Computed values

## AcFeTeO6 (P-31c)
r2SCAN+U results
magnitude of the spin contribution to the iron magnetic moment in the presence of SOC: 4.02 μB

## HfZrFeSi2 (C2/m)
r2SCAN results
magnitude of the spin contribution to the iron magnetic moment in the presence of SOC: 1.75 μB

## NaTl₄Np₃O₁₂ (Im3̄m, cubic)
r2SCAN results
magnitude of the spin contribution to the neptunium magnetic moment in the presence of SOC: 0.56 μB

## VNi₆Pt₂ (C2/m, monoclinic)
r2SCAN results
magnitude of the spin contribution to the vanadium magnetic moment in the presence of SOC: 0.42 μB
magnitude of the spin contribution to the nickel magnetic moment in the presence of SOC: 0.65 μB
total spin moment (SOC included): 3.34 μB per formula unit

## K₂Np₂HfSe₆ (C2/m, monoclinic)
r2SCAN+rVV10 results
magnitude of the spin contribution to the neptunium magnetic moment in the presence of SOC: 3.54 μB
total spin moment (SOC included): 7.76 μB per formula unit

## TaNiPt6 (Fmmm)
r2SCAN results
magnitude of the spin contribution to the nickel magnetic moment in the presence of SOC: 0.64 μB

## CaGeIrO₅ (C2/c, monoclinic)
r2SCAN results
magnitude of the spin contribution to the iridium magnetic moment in the presence of SOC: 0.11 μB

## Ac₂CuSnO₆ (C2/m, monoclinic)
r2SCAN results
magnitude of the spin contribution to the copper magnetic moment in the presence of SOC: 0.67 μB

## Am₃CmV₄O₁₆ (C222, orthorhombic)
r2SCAN results
magnitude of the spin contribution to the americium magnetic moment in the presence of SOC: 5.23 μB
magnitude of the Cm spin magnetic moment with spin-orbit coupling: 6.26 μB
total spin moment (SOC included): 1.02 μB per formula unit

## Pt₂RhIn (I4/mmm, tetragonal)
r2SCAN results
magnitude of the spin contribution to the platinum magnetic moment in the presence of SOC: 0.25 μB
magnitude of the spin contribution to the rhodium magnetic moment in the presence of SOC: 0.79 μB
total spin moment (SOC included): 1.25 μB per formula unit

## VCoIrAl (F4̄3m, cubic)
r2SCAN results
magnitude of the spin contribution to the vanadium magnetic moment in the presence of SOC: 0.49 μB
magnitude of the spin contribution to the cobalt magnetic moment in the presence of SOC: 1.60 μB
total spin moment (SOC included): 2.00 μB per formula unit

## Ba₂LaNpS₆ (P2₁/c, monoclinic)
r2SCAN+rVV10 results
magnitude of the spin contribution to the neptunium magnetic moment in the presence of SOC: 2.13 μB

## PaNpO₄ (P4/mmm, tetragonal)
r2SCAN results
magnitude of the spin contribution to the protactinium magnetic moment in the presence of SOC: 0.22 μB
magnitude of the spin contribution to the neptunium magnetic moment in the presence of SOC: 3.05 μB
total spin moment (SOC included): 3.78 μB per formula unit

## Ra₂La₄CuPtO₁₀ (Cmmm, orthorhombic)
r2SCAN results
magnitude of the spin contribution to the copper magnetic moment in the presence of SOC: 0.60 μB
total spin moment (SOC included): 1.00 μB per formula unit

## Co3Pt (Cmmm)
r2SCAN results
magnitude of the spin contribution to the cobalt magnetic moment in the presence of SOC: 2.07 μB
magnitude of the spin contribution to the platinum magnetic moment in the presence of SOC: 0.35 μB
total spin moment (SOC included): 6.21 μB per formula unit

## Pt2NiAl (P4/mmm)
r2SCAN results
magnitude of the spin contribution to the nickel magnetic moment in the presence of SOC: 0.66 μB
total spin moment (SOC included): 0.81 μB per formula unit